Calculated properties

We ran Stillinger-Weber (force field) on monoclinic ordered Cd$_{0.4}$Zn$_{0.6}$S$_{0.6}$Te$_{0.4}$ (#8) and found that its Voigt–Reuss–Hill shear modulus is 31.35 GPa, its Young's modulus (Voigt–Reuss–Hill average) is 82.64 GPa, its ν (Hill average) is 0.318, its polycrystalline longitudinal elastic wave velocity v$_{l}$ is 4.781 km s⁻¹, its transverse wave speed c$_{T}$ in a polycrystalline solid is 2.471 km s⁻¹ and its Debye characteristic temperature from elastic data is 281.8 K.
When rhombohedral intermetallic Ta$_{2}$PtTi$_{3}$ (#166) is calculated with PET-OMat-S (machine-learned potential), the Voigt–Reuss–Hill shear modulus is 69.56 GPa, the Young's modulus (Voigt–Reuss–Hill average) is 181.3 GPa, the elastic tensor component C$_{11}$ is 221.1 GPa, the elastic tensor component C$_{12}$ is 69.88 GPa, the elastic tensor component C$_{13}$ is 147.8 GPa and the elastic tensor component C$_{33}$ is 276.6 GPa.
We ran PET-OMAD-S (machine-learned potential) on TiAuZnSi (Pmmm) and found that its Voigt–Reuss–Hill shear modulus is 50.59 GPa, its Young's modulus (Voigt–Reuss–Hill average) is 134.8 GPa, its ν (Hill average) is 0.332, its polycrystalline longitudinal elastic wave velocity v$_{l}$ is 4.607 km s⁻¹, its transverse wave speed c$_{T}$ in a polycrystalline solid is 2.311 km s⁻¹ and its Debye characteristic temperature from elastic data is 314.1 K.
When cubic intermetallic MgYAuGa (#216) is calculated with HSE06 hybrid DFT, the Voigt–Reuss–Hill shear modulus is 28.33 GPa, the Young's modulus (Voigt–Reuss–Hill average) is 75.58 GPa, the elastic tensor component C$_{11}$ is 100.1 GPa, the elastic tensor component C$_{12}$ is 63.87 GPa, the elastic tensor component C$_{44}$ is 38.25 GPa and the ν (Hill average) is 0.334.
When hexagonal Pt$_{3}$Ni$_{3}$Ge$_{2}$Si (#189) is calculated with MACE-MPA-0 (machine-learned potential), the Voigt–Reuss–Hill shear modulus is 42.14 GPa, the Young's modulus (Voigt–Reuss–Hill average) is 117.1 GPa, the elastic tensor component C$_{11}$ is 231.8 GPa, the elastic tensor component C$_{12}$ is 141.8 GPa, the elastic tensor component C$_{13}$ is 159.4 GPa and the elastic tensor component C$_{33}$ is 203.6 GPa.
We ran PET-MAD-S 1.6 (machine-learned potential) on monoclinic ordered In$_{0.5}$Ga$_{0.5}$Sb$_{0.25}$As$_{0.75}$ (#5) and found that its Voigt–Reuss–Hill shear modulus is 30.27 GPa, its Young's modulus (Voigt–Reuss–Hill average) is 76.63 GPa, its max. Γ phonon freq. (computed cell) is 243.0 cm⁻¹, its mixing energy relative to InGaAs$_{2}$ and InGaSb$_{2}$ in the I$\bar{4}$2d structure is 15.09 meV per atom, its ν (Hill average) is 0.266 and its H$_{V}$ (empirical estimate) is 4.571 GPa.
When monoclinic ScY$_{2}$AlO$_{6}$ (scandium yttrium aluminum oxide) (#12) is calculated with MACE-MPA-0 (machine-learned potential), the Voigt–Reuss–Hill shear modulus is 65.45 GPa, the Young's modulus (Voigt–Reuss–Hill average) is 173.2 GPa, the ν (Hill average) is 0.323, the polycrystalline longitudinal elastic wave velocity v$_{l}$ is 7.133 km s⁻¹, the transverse wave speed c$_{T}$ in a polycrystalline solid is 3.644 km s⁻¹ and the Debye characteristic temperature from elastic data is 536.2 K.
When trigonal Sn$_{5}$Ge$_{4}$Si$_{3}$ (#156) is calculated with PET-OMat-S (machine-learned potential), the Voigt–Reuss–Hill shear modulus is 28.08 GPa, the Young's modulus (Voigt–Reuss–Hill average) is 70.55 GPa, the elastic tensor component C$_{11}$ is 84.73 GPa, the elastic tensor component C$_{12}$ is 28.85 GPa, the elastic tensor component C$_{13}$ is 25.89 GPa and the elastic tensor component C$_{33}$ is 105.2 GPa.
We ran SevenNet-0 (machine-learned potential) on tetragonal RbKTe (rubidium potassium telluride) (#129) and found that its Voigt–Reuss–Hill shear modulus is 6.07 GPa, its Young's modulus (Voigt–Reuss–Hill average) is 15.55 GPa, its elastic tensor component C$_{11}$ is 15.87 GPa, its elastic tensor component C$_{12}$ is 7.75 GPa, its elastic tensor component C$_{13}$ is 8.70 GPa and its elastic tensor component C$_{33}$ is 28.47 GPa.
When cubic intermetallic W$_{3}$Ru (#223) is calculated with PET-OMAD-S (machine-learned potential), the Voigt–Reuss–Hill shear modulus is 106.2 GPa, the Young's modulus (Voigt–Reuss–Hill average) is 284.1 GPa, the elastic tensor component C$_{11}$ is 515.5 GPa, the elastic tensor component C$_{12}$ is 181.3 GPa, the elastic tensor component C$_{44}$ is 77.69 GPa and the ν (Hill average) is 0.338.
We ran SevenNet-l3i5 (machine-learned potential) on cubic K$_{2}$AuI (potassium gold iodide) (#225) and found that its Voigt–Reuss–Hill shear modulus is 3.73 GPa, its Young's modulus (Voigt–Reuss–Hill average) is 10.37 GPa, its elastic tensor component C$_{11}$ is 27.86 GPa, its elastic tensor component C$_{12}$ is 9.38 GPa, its elastic tensor component C$_{44}$ is 1.82 GPa and its ν (Hill average) is 0.389.
We ran PET-OMat-S+D3(BJ) (machine-learned potential) on tetragonal MgIn$_{2}$S$_{4}$ (magnesium indium sulfide) (#121) and found that its Voigt–Reuss–Hill shear modulus is 17.42 GPa, its Young's modulus (Voigt–Reuss–Hill average) is 44.79 GPa, its elastic tensor component C$_{11}$ is 50.60 GPa, its elastic tensor component C$_{12}$ is 35.91 GPa, its elastic tensor component C$_{13}$ is 25.58 GPa and its elastic tensor component C$_{33}$ is 43.05 GPa.
When tetragonal ordered NaAl$_{0.5}$Ga$_{0.5}$Se$_{2}$ (#121) is calculated with SevenNet-l3i5 (machine-learned potential), the Voigt–Reuss–Hill shear modulus is 10.82 GPa, the Young's modulus (Voigt–Reuss–Hill average) is 28.51 GPa, the max. Γ phonon freq. (computed cell) is 355.1 cm⁻¹ and the ν (Hill average) is 0.318.
We ran PET-OMat-S (machine-learned potential) on tetragonal intermetallic V$_{2}$Ru$_{3}$ (#139) and found that its Voigt–Reuss–Hill shear modulus is 90.12 GPa, its Young's modulus (Voigt–Reuss–Hill average) is 239.2 GPa, its elastic tensor component C$_{11}$ is 366.3 GPa, its elastic tensor component C$_{12}$ is 173.5 GPa, its elastic tensor component C$_{13}$ is 169.4 GPa and its elastic tensor component C$_{33}$ is 323.8 GPa.
When tetragonal CsK$_{2}$Br$_{3}$ (cesium potassium bromide) (#139) is calculated with DFT (PBEsol), the Voigt–Reuss–Hill shear modulus is 6.73 GPa, the Young's modulus (Voigt–Reuss–Hill average) is 17.36 GPa, the energy difference ΔE with respect to the P$\bar{3}$m1 phase is 17.03 meV per atom, the ν (Hill average) is 0.291 and the polycrystalline longitudinal elastic wave velocity v$_{l}$ is 2.691 km s⁻¹.
We ran MACE-MPA-0 (machine-learned potential) on monoclinic ordered K$_{1.5}$Rb$_{0.5}$InSb (#6) and found that its Voigt–Reuss–Hill shear modulus is 7.82 GPa, its Young's modulus (Voigt–Reuss–Hill average) is 19.48 GPa, its ν (Hill average) is 0.246, its polycrystalline longitudinal elastic wave velocity v$_{l}$ is 2.531 km s⁻¹, its transverse wave speed c$_{T}$ in a polycrystalline solid is 1.470 km s⁻¹ and its Debye characteristic temperature from elastic data is 143.5 K.
When Cd6Te5S (I222) is calculated with PET-OMat-S (machine-learned potential), the Voigt–Reuss–Hill shear modulus is 16.18 GPa, the Young's modulus (Voigt–Reuss–Hill average) is 42.98 GPa, the max. Γ phonon freq. (computed cell) is 233.2 cm⁻¹, the mixing energy relative to CdTe and CdS in the P3121 structure is 12.62 meV per atom, the ν (Hill average) is 0.328 and the polycrystalline longitudinal elastic wave velocity v$_{l}$ is 3.229 km s⁻¹.
When tetragonal Sr$_{3}$Sc$_{2}$O$_{5}$S (#123) is calculated with MACE-MPA-0 (machine-learned potential), the Voigt–Reuss–Hill shear modulus is 35.01 GPa, the Young's modulus (Voigt–Reuss–Hill average) is 94.46 GPa, the elastic tensor component C$_{11}$ is 176.1 GPa, the elastic tensor component C$_{12}$ is 98.36 GPa, the elastic tensor component C$_{13}$ is 60.90 GPa and the elastic tensor component C$_{33}$ is 156.6 GPa.
When In6PBi4Sb (P3m1) is calculated with PET-MAD-S 1.6 (machine-learned potential), the Voigt–Reuss–Hill shear modulus is 18.22 GPa, the Young's modulus (Voigt–Reuss–Hill average) is 47.24 GPa, the elastic tensor component C$_{11}$ is 64.33 GPa, the elastic tensor component C$_{12}$ is 28.84 GPa, the elastic tensor component C$_{13}$ is 21.93 GPa and the elastic tensor component C$_{33}$ is 74.55 GPa.
When Ba3Hf2TiO9 (P-3m1) is calculated with DFT (PBEsol), the Voigt–Reuss–Hill shear modulus is 107.3 GPa, the Young's modulus (Voigt–Reuss–Hill average) is 266.5 GPa, the elastic tensor component C$_{11}$ is 312.7 GPa, the elastic tensor component C$_{12}$ is 99.95 GPa and the elastic tensor component C$_{13}$ is 104.5 GPa.
We ran SevenNet-0 (machine-learned potential) on orthorhombic AuGaSSe (#24) (remark: doubtful: it relaxed to a cell whose proportions differ from the given one's by over 8%) and found that its Voigt–Reuss–Hill shear modulus is 14.20 GPa, its Young's modulus (Voigt–Reuss–Hill average) is 39.10 GPa, its ν (Hill average) is 0.376, its polycrystalline longitudinal elastic wave velocity v$_{l}$ is 3.256 km s⁻¹, its transverse wave speed c$_{T}$ in a polycrystalline solid is 1.450 km s⁻¹ and its Debye characteristic temperature from elastic data is 170.8 K.
We ran PET-OMat-S (machine-learned potential) on orthorhombic intermetallic TiCoNiAl (#47) and found that its Voigt–Reuss–Hill shear modulus is 58.43 GPa, its Young's modulus (Voigt–Reuss–Hill average) is 155.7 GPa, its ν (Hill average) is 0.332, its polycrystalline longitudinal elastic wave velocity v$_{l}$ is 6.065 km s⁻¹, its transverse wave speed c$_{T}$ in a polycrystalline solid is 3.040 km s⁻¹ and its Debye characteristic temperature from elastic data is 435.9 K.
When tetragonal intermetallic TaNb$_{2}$Au$_{3}$ (#123) is calculated with MACE-MPA-0 (machine-learned potential), the Voigt–Reuss–Hill shear modulus is 69.82 GPa, the Young's modulus (Voigt–Reuss–Hill average) is 188.2 GPa, the elastic tensor component C$_{11}$ is 295.1 GPa, the elastic tensor component C$_{12}$ is 147.7 GPa, the elastic tensor component C$_{13}$ is 172.3 GPa and the elastic tensor component C$_{33}$ is 283.8 GPa.
When rhombohedral CdAlSbS (#160) is calculated with DFT (PBEsol), the Voigt–Reuss–Hill shear modulus is 23.50 GPa, the Young's modulus (Voigt–Reuss–Hill average) is 61.67 GPa, the elastic tensor component C$_{11}$ is 91.41 GPa, the elastic tensor component C$_{12}$ is 37.17 GPa and the elastic tensor component C$_{13}$ is 33.72 GPa.
When hexagonal SrCu$_{3}$Si$_{2}$ (strontium copper silicide) (#191) is calculated with SevenNet-0 (machine-learned potential), the Voigt–Reuss–Hill shear modulus is 30.50 GPa, the Young's modulus (Voigt–Reuss–Hill average) is 83.47 GPa, the elastic tensor component C$_{11}$ is 131.0 GPa, the elastic tensor component C$_{12}$ is 82.24 GPa, the elastic tensor component C$_{13}$ is 88.51 GPa and the elastic tensor component C$_{33}$ is 187.5 GPa.
When orthorhombic CsPSSe$_{2}$ (#71) is calculated with DFT (PBEsol), the Voigt–Reuss–Hill shear modulus is 4.91 GPa, the Young's modulus (Voigt–Reuss–Hill average) is 12.36 GPa, the ν (Hill average) is 0.258, the polycrystalline longitudinal elastic wave velocity v$_{l}$ is 2.019 km s⁻¹ and the transverse wave speed c$_{T}$ in a polycrystalline solid is 1.153 km s⁻¹.
We ran rVV10 on ZrRuCl6 (P31m) and found that its Voigt–Reuss–Hill shear modulus is 9.12 GPa, its Young's modulus (Voigt–Reuss–Hill average) is 23.52 GPa, its elastic tensor component C$_{11}$ is 27.79 GPa, its elastic tensor component C$_{12}$ is 8.03 GPa and its elastic tensor component C$_{13}$ is 8.49 GPa.
We ran PET-OMat-S (machine-learned potential) on orthorhombic intermetallic Ru$_{2}$CuAl$_{3}$ (#65) and found that its Voigt–Reuss–Hill shear modulus is 97.52 GPa, its Young's modulus (Voigt–Reuss–Hill average) is 245.4 GPa, its ν (Hill average) is 0.258, its polycrystalline longitudinal elastic wave velocity v$_{l}$ is 6.467 km s⁻¹, its transverse wave speed c$_{T}$ in a polycrystalline solid is 3.691 km s⁻¹ and its Debye characteristic temperature from elastic data is 514.1 K.
When CsK2I3 (P-3m1) is calculated with PET-OMat-S (machine-learned potential), the Voigt–Reuss–Hill shear modulus is 4.79 GPa, the Young's modulus (Voigt–Reuss–Hill average) is 12.30 GPa, the elastic tensor component C$_{11}$ is 15.37 GPa, the elastic tensor component C$_{12}$ is 5.50 GPa, the elastic tensor component C$_{13}$ is 7.46 GPa and the elastic tensor component C$_{33}$ is 13.89 GPa.
When tetragonal intermetallic Ir$_{5}$Pt$_{3}$ (#123) is calculated with SevenNet-l3i5 (machine-learned potential), the Voigt–Reuss–Hill shear modulus is 83.45 GPa, the Young's modulus (Voigt–Reuss–Hill average) is 229.2 GPa, the elastic tensor component C$_{11}$ is 425.5 GPa, the elastic tensor component C$_{12}$ is 209.3 GPa, the elastic tensor component C$_{13}$ is 262.0 GPa and the elastic tensor component C$_{33}$ is 391.1 GPa.
When cubic Mg$_{3}$GaC (magnesium gallium carbide) (#221) is calculated with SevenNet-l3i5 (machine-learned potential), the Voigt–Reuss–Hill shear modulus is 30.44 GPa, the Young's modulus (Voigt–Reuss–Hill average) is 78.95 GPa, the elastic tensor component C$_{11}$ is 114.4 GPa, the elastic tensor component C$_{12}$ is 39.99 GPa, the elastic tensor component C$_{44}$ is 26.60 GPa and the ν (Hill average) is 0.297.
When tetragonal SrInAlTe$_{4}$ (strontium indium aluminum telluride) (#125) is calculated with PET-MAD-S 1.6 (machine-learned potential), the Voigt–Reuss–Hill shear modulus is 14.61 GPa, the Young's modulus (Voigt–Reuss–Hill average) is 36.71 GPa, the elastic tensor component C$_{11}$ is 38.84 GPa, the elastic tensor component C$_{12}$ is 18.94 GPa, the elastic tensor component C$_{13}$ is 13.31 GPa and the elastic tensor component C$_{33}$ is 59.01 GPa.